Computed values

PBEsol predicts that BeMn<sub>3</sub>Ta<sub>2</sub> (R-3m) has a density of states N(E) averaged over approximately E<sub>F</sub> ± 0.2 eV of 1.148 states/eV per atom, a shear modulus (VRH average) of 110.5 GPa, a polycrystalline Young's modulus (Hill) of 289.7 GPa, an elastic constant C<sub>11</sub> of 410.5 GPa, an elastic constant C<sub>12</sub> of 218.4 GPa and an elastic constant C<sub>13</sub> of 158.1 GPa.
r²SCAN+SOC predicts that SnGeSi (P-3m1) has a density of states N(E) averaged over approximately E<sub>F</sub> ± 0.2 eV of 0.021 states/eV per atom.
PBEsol predicts that rutile OsO<sub>2</sub> (remark: doubtful: the average over energy may be far from the value at the Fermi level itself, and can even change the other way) has a density of states N(E) averaged over approximately E<sub>F</sub> ± 0.2 eV of 0.511 states/eV per atom.
r²SCAN+D3(BJ)-ATM gives Ag2Rh5 (I4/mmm) (+3% uniaxial strain along [001]) a density of states N(E) averaged over approximately E<sub>F</sub> ± 0.2 eV of 1.109 states/eV per atom, a strain energy of 7.243 meV/atom and a longitudinal stress in uniaxial tension (+) or compression (−) of 5.275 GPa.
r2SCAN predicts that W<sub>3</sub>Ti (P4/mmm) has a density of states N(E) averaged over approximately E<sub>F</sub> ± 0.2 eV of 0.703 states/eV per atom, an average electron speed at the Fermi level of 5.803 10⁵ m/s, an intraband plasma frequency ω<sub>p</sub> (isotropic average) of 6.955 eV, a free-carrier plasma energy in the ab plane of 7.136 eV, a c-axis Drude plasma frequency of 6.580 eV and a direction-averaged ρλ of 7.171 10⁻¹⁶ Ω m².
WC gives Ga<sub>2</sub>La<sub>3</sub> (I4/mmm) (+1.5% biaxial strain in the (001) plane) a density of states N(E) averaged over approximately E<sub>F</sub> ± 0.2 eV of 1.148 states/eV per atom, a strain energy of 2.244 meV/atom and an average in-plane stress (tensile positive) of 0.603 GPa.
r2SCAN predicts that epsilon-Cu3Sn (Pmmn) (+1.5% shear strain between [010] and [100]) has a density of states N(E) averaged over approximately E<sub>F</sub> ± 0.2 eV of 0.257 states/eV per atom, a strain energy of 0.664 meV/atom and a σ<sub>shear</sub> of 0.971 GPa.
r²SCAN+SOC gives InHfTaC (P-6m2) a density of states N(E) averaged over approximately E<sub>F</sub> ± 0.2 eV of 0.306 states/eV per atom.
HSEsol gives ZrNiCdAl (P-6m2) (on the lattice of ZrNiAuAl) a density of states N(E) averaged over approximately E<sub>F</sub> ± 0.2 eV of 0.311 states/eV per atom.
LDA gives ZnFe<sub>6</sub>Ge (P4/mmm) (+1.6% biaxial strain in the (001) plane) a density of states N(E) averaged over approximately E<sub>F</sub> ± 0.2 eV of 0.645 states/eV per atom, a spin polarisation near the Fermi level of -5.58 % and a highest spin magnetic moment among all atomic sites of 2.367 Bohr magnetons.
HSE06 gives AlNb<sub>2</sub>C (R3m) a density of states N(E) averaged over approximately E<sub>F</sub> ± 0.2 eV of 0.317 states/eV per atom and an average electron speed at the Fermi level of 6.032 10⁵ m/s.
optB88-vdW predicts that Al<sub>4</sub>Ni<sub>5</sub>Si (P4/mmm) has a density of states N(E) averaged over approximately E<sub>F</sub> ± 0.2 eV of 0.386 states/eV per atom.
LDA gives Co3Sn2Ge2 (Immm) a density of states N(E) averaged over approximately E<sub>F</sub> ± 0.2 eV of 0.762 states/eV per atom, a spin polarisation near the Fermi level of -16.37 % and a highest spin magnetic moment among all atomic sites of 0.277 Bohr magnetons.
LDA predicts that NiSe (R-3m) (on the lattice of NiTe) has a density of states N(E) averaged over approximately E<sub>F</sub> ± 0.2 eV of 0.861 states/eV per atom and an average electron speed at the Fermi level of 3.484 10⁵ m/s.
HSE06 predicts that Y<sub>3</sub>SiC (Pm-3m) has a density of states N(E) averaged over approximately E<sub>F</sub> ± 0.2 eV of 0.355 states/eV per atom.
GAM predicts that Ti<sub>2</sub>BaKO<sub>6</sub> (Fm-3m) has a density of states N(E) averaged over approximately E<sub>F</sub> ± 0.2 eV of 0.572 states/eV per atom and a highest spin magnetic moment among all atomic sites of 0.000 Bohr magnetons.
mBEEF gives CrTiNa<sub>2</sub>S<sub>4</sub> (P2/m) (remark: doubtful: the cell isn't fully relaxed) a density of states N(E) averaged over approximately E<sub>F</sub> ± 0.2 eV of 0.370 states/eV per atom, a spin polarisation near the Fermi level of 100 % and a highest spin magnetic moment among all atomic sites of 3.206 Bohr magnetons.
r²SCAN+SOC predicts that CrTa<sub>3</sub> (P4/mmm) has a density of states N(E) averaged over approximately E<sub>F</sub> ± 0.2 eV of 1.216 states/eV per atom and an average electron speed at the Fermi level of 4.094 10⁵ m/s.
BEEF-vdW gives NiFrH (Cmcm) (on the lattice of FrPdH) a density of states N(E) averaged over approximately E<sub>F</sub> ± 0.2 eV of 0.877 states/eV per atom.
r²SCAN+SOC predicts that Ag<sub>2</sub>BaSi<sub>2</sub> (I4/mmm) (-2% biaxial strain in the (110) plane) has a density of states N(E) averaged over approximately E<sub>F</sub> ± 0.2 eV of 0.357 states/eV per atom, a strain energy of 7.225 meV/atom and an average in-plane stress (tensile positive) of -2.697 GPa.
TM gives Al2In2N2PAs (Pmm2) (+2% biaxial strain in the (100) plane) a density of states N(E) averaged over approximately E<sub>F</sub> ± 0.2 eV of 0.202 states/eV per atom, a strain energy of 5.496 meV/atom and an average in-plane stress (tensile positive) of 2.514 GPa.
LDA gives Sn<sub>2</sub>Sc<sub>6</sub>C (Fm-3m) a density of states N(E) averaged over approximately E<sub>F</sub> ± 0.2 eV of 0.954 states/eV per atom.
r²SCAN-L gives MgZr<sub>3</sub> (Pmmm) (on the lattice of Zr3Zn) a density of states N(E) averaged over approximately E<sub>F</sub> ± 0.2 eV of 1.014 states/eV per atom.
TPSS predicts that α-VSr<sub>2</sub>O<sub>4</sub> has a density of states N(E) averaged over approximately E<sub>F</sub> ± 0.2 eV of 0.321 states/eV per atom, a spin polarisation near the Fermi level of 86.31 % and a highest spin magnetic moment among all atomic sites of 0.829 Bohr magnetons.